According to LDA, Co4NiAg3 (Cmmm, orthorhombic) (remark: doubtful: the cell and its end members may not have kept one structure) has an energy of mixing from Ni5Ag3 and Co5Ag3 in the Cmmm structure of 21.34 meV/atom.